Lu$_{8}$Al$_{7}$SbO$_{24}$ (space group P$\bar{1}$, triclinic)
functional: r2SCAN
B$_{0}$: 206 GPa

Li$_{4}$Sc$_{7}$Zr$_{10}$N$_{19}$ (space group P$\bar{3}$m1, trigonal)
functional: r2SCAN
magnetic moment per atom: 0.00 μB per atom

GaAl$_{8}$N$_{9}$ (space group P3m1, trigonal)
functional: r2SCAN
calculated band gap: 4.51 eV

LaNi$_{2}$Ir$_{3}$ (space group P6/mmm, hexagonal)
functional: r2SCAN
current spin polarization P (majority minus minority): 0.00 %
minimum plasma energy ħω_p over all directions: 4.27 eV
largest plasma energy ħω_p along any direction: 4.83 eV
ρλ: 10.0 10⁻¹⁶ Ω m²
ρ$_{0λ}$ along the optimal transport axis: 9.5 10⁻¹⁶ Ω m²
highest ρλ among the transport axes: 11.3 10⁻¹⁶ Ω m²

TaReO6 (space group P4/n), (001) surface
functional: band alignment in G0W0 (on r2SCAN's bands)
quasiparticle ionisation energy (IE) from G_0W_0: 8.49 eV
G0W0 electron affinity of the most stable surface: 6.26 eV

(1 0 0)-oriented Li$_{2}$CuGeS$_{4}$ surface (space group I$\bar{4}$2m, tetragonal)
functional: r2SCAN
work function Φ: 4.54 eV

NaCaTa$_{2}$N$_{4}$ (space group R$\bar{3}$m, rhombohedral)
functional: PBEsol
ΔE$_{f}$: -1.19 eV per atom

CaPd$_{6}$Ag (space group P4/mmm, tetragonal)
functional: r2SCAN
ΔE$_{f}$: -0.27 eV per atom

V$_{2}$W$_{10}$O$_{33}$ (space group P$\bar{1}$, triclinic)
functional: HSE06
calculated band gap: 0.00 eV

(1 0 2)-oriented chalcopyrite copper gallium telluride surface
functional: r2SCAN
surface energy γ: 0.40 J/m^2

NbCuSi (space group Pnma, orthorhombic)
functional: r2SCAN
magnetic moment per atom: 0.00 μB per atom

Li4RhH5 (space group I4/m)
functional: r2SCAN+rVV10
shear modulus μ: 40 GPa
elastic modulus: 95 GPa

gadolinium tantalate (space group P2/c, monoclinic), neutral O monovacancy
functional: r2SCAN
total magnetic moment change ΔM upon vacancy formation: 0.00 Bohr magnetons

(1 1 0)-oriented LiYCuAl surface (space group F$\bar{4}$3m, cubic)
functional: r2SCAN
surface energy γ: 1.23 J/m^2

CsZr$_{12}$Si$_{12}$Te$_{8}$Se$_{4}$I (space group Cmmm, orthorhombic)
functional: r2SCAN+rVV10
magnetic moment per atom: 0.00 μB per atom

Tl$_{3}$Ga$_{9}$O$_{2}$S$_{13}$ (space group P$\bar{6}$, hexagonal)
functional: r2SCAN
electronic contribution to the dielectric constant from r2SCAN: 5.50

HgZn3S4 (space group I-42m), P on S's site
functional: the study of a defect (r2SCAN+rVV10, along one configuration coordinate)
acceptor emission bandwidth at RT: 0.30 eV
Huang-Rhys factor of the defect: 9.3

Sr2LaN2Cl (space group P-3m1), (01-12) surface
functional: r2SCAN
E$_{vac}$ − E$_{VBM}$: 2.73 eV

Cs$_{3}$Cu$_{3}$Mg$_{2}$CdTe$_{6}$ (space group F222, orthorhombic)
functional: HSEsol
calculated band gap: 2.53 eV

PdAuIn$_{2}$ (space group Fm$\bar{3}$m, cubic)
functional: r2SCAN
volume per atom: 18.7 Å³ per atom

CuNbO3 (space group C2/m), (310) surface
functional: r2SCAN+U
surface energy γ: 0.65 J/m^2

Th$_{7}$Co$_{4}$Si$_{9}$ (space group P$\bar{6}$, hexagonal)
functional: r2SCAN
ΔE$_{f}$: -0.60 eV per atom

Ba2MoO5 (space group Pna21), (010) surface
functional: r2SCAN
E$_{vac}$ − E$_{VBM}$: 3.97 eV

(1 3 $\bar{3}$)-oriented CuGe$_{2}$P$_{3}$ surface (space group Cc, monoclinic)
functional: r2SCAN
surface energy γ: 0.91 J/m^2